Simulation summary

formula & symmetry & theory & formation energy per atom [eV atom⁻¹] \\
\hline
Ra$_{2}$Pd$_{2}$AuTl & Cm, #8 & r2SCAN & -0.5 \\
PtSeS & P3m1, #156 & r2SCAN+D4 & -0.4 \\
CmZnAsO & P4/nmm, #129 & r2SCAN & -1.9 \\
YMgI$_{5}$ & I4/m, #87 & r2SCAN+rVV10 & -1.4 \\
TlCu5Se3 & P21/m & PBEsol & -0.1 \\
PtInSi & R-3m & r2SCAN & -0.5 \\
Sc$_{3}$Sn$_{7}$ & Cmmm, #65 & r2SCAN & -0.4 \\
Ti$_{3}$B$_{2}$C$_{2}$ & R$\bar{3}$m, #166 & PBEsol & -1.0 \\
SrCa$_{2}$YNi$_{8}$ & R3m, #160 & r2SCAN & -0.1 \\
CdZn$_{4}$Cl$_{10}$ & R$\bar{3}$m, #166 & r2SCAN+rVV10 & -1.4 \\
La2Rh2Pb & Cmmm & r2SCAN & -0.8 \\
tetragonal Rb$_{2}$TeBr$_{6}$ & - & r2SCAN+rVV10 & -1.2 \\